Q: What does r²SCAN+rVV10 give for Cu (001) on a LiTaO3 (10−10) substrate (remark: this method failed a lab check: a work of adhesion's change between two substrates)?
A: The work of separation is 1.00 J/m², the effective work of adhesion min(W_sep, 2γ_metal) is 1.00 J/m² and the angle of contact is 120 deg.

Task: estimate the r²SCAN+rVV10 result for cubic BAs (111)B grown on trigonal La2O3 (0001).
Answer: work of separation 1.29 J/m², minimum atom–atom distance between film and substrate 1.34 Å and interface dipole (ID) 1.97 eV

Task: estimate the r²SCAN+rVV10 with HSE06 band edges result for orthorhombic NdBO3 (101) deposited on t-HfO2 (001) (remark: 4f levels left out).
Answer: VBO (NdBO3 relative to HfO2) 1.04 eV and CBO (NdBO3 relative to HfO2) 1.16 eV

Task: estimate the r²SCAN+rVV10 result for Pm-3m BaNbO3(110) on I-42d CuInSe2(110).
Answer: minimum atom–atom distance between film and substrate 2.23 Å and interface dipole (ID) -1.07 eV

Q: What does r²SCAN with HSE06 band edges give for a film of CaSi on Si (001)?
A: The barrier height Φ_Bn is 0.520 eV and the barrier height Φ_Bp is 0.599 eV.

Task: estimate the r2SCAN meta-GGA result for a film of Ti5Si3 on Cd2SeTe (001).
Answer: energy per unit interface area 0.375 J/m²

Q: What does r²SCAN+rVV10 with HSE06 band edges give for cubic ZnTe (110) deposited on B1 MgO (100), coincidence cell 2?
A: The VBO (ZnTe relative to MgO) is 1.15 eV and the CBO (ZnTe relative to MgO) is -3.51 eV.

Task: estimate the r²SCAN+rVV10 result for rhombohedral Ti8C5 (01-15) grown on tetragonal WSi2 (101).
Answer: work of separation 2.94 J/m², minimum atom–atom distance between film and substrate 1.88 Å and ΔΦ (Ti8C5 relative to WSi2) -1.31 eV